When Al<sub>7</sub>PSb<sub>6</sub> (No. 119) (+1.5% [100] uniaxial strain) is calculated with HSE06, the calculated bandgap is 1.3 eV.
We ran HSE12s+SOC on tetragonal TiIr (-2.4% [001] uniaxial strain, lateral dimensions fixed) and found that its calculated bandgap is 0.0 eV. Experiment gives unstrained TiIr (phase not stated) a band gap of 0 eV (a metal, no gap).
When SrGeF<sub>6</sub> (No. 166) is calculated with HSE06, the calculated bandgap is 8.3 eV.
When PdS2O5 (C2/c) (-1.2% biaxial strain in the (010) plane) is calculated with r²SCAN+rVV10, the calculated bandgap is 0.8 eV.
We ran PBEsol on ordered RbI<sub>1.5</sub>Br<sub>0.5</sub> (No. 12) and found that its calculated bandgap is 1.8 eV.
We ran HSE06 on VRe<sub>7</sub> (No. 123) and found that its calculated bandgap is 0.0 eV.
We ran DD-r²SCANH on trigonal YLuAl2O6 (P-3m1, trigonal) (+1% axial strain in the [1-100] direction) and found that its calculated bandgap is 6.5 eV.
We ran HSE06 on Sr2Cu2Al (R-3m) and found that its calculated bandgap is 0.0 eV.
When C4H5N3O5 (P-1) (-2.4% biaxial strain in the (001) plane) is calculated with DSH, the calculated bandgap is 5.3 eV.
When Heusler TiCo2Al (Fm-3m) (+3% uniaxial strain along [001]) is calculated with LDA+SOC, the calculated bandgap is 0.0 eV.
We ran HSE06 on Mn3CoFe6Ni6 (I4mm) (+1.5% uniaxial strain along [001]) and found that its calculated bandgap is 0.0 eV.
When PtTa<sub>2</sub>Te<sub>6</sub> (No. 2) is calculated with N12-SX, the calculated bandgap is 0.0 eV.